Computed values

## InZn2CuS4 (#31)
r2SCAN results
shear modulus μ: 31 GPa
Young's modulus: 82 GPa